DFT results

[HSE06 hybrid DFT] CuSn4 in P4/nbm, (100) surface, 9.4 Å film: computed energy gap = 0.00 eV